First-principles data

orthorhombic AlHf₂ORbS₅ in Amm2
functional: DFT-PBE
atomic volume: 23 A^3/atom